Computed values

compound & symmetry & theory & cell volume per atom [A^3/atom] \\
\hline
K$_{2}$LiCrF$_{6}$ & P4/mmm & r2SCAN+U & 12.8 \\
Mn$_{4}$W$_{3}$O$_{13}$ & P$\bar{4}$3m & DFT (PBE) & 31.5 \\